First-principles data

According to r2SCAN+rVV10, IrSiS (space group P21/c) has a bulk modulus B of 187 GPa.
According to r2SCAN+rVV10, Ge2SeS3 (space group P42/nmc) has a bulk modulus B of 23 GPa.
According to r2SCAN, Pb2Lu2O7 (space group Fd-3m) has a bulk modulus B of 164 GPa.
According to r2SCAN+rVV10, CsNb₃O₆ (space group P6̄2m, no. 189) has a bulk modulus B of 85 GPa.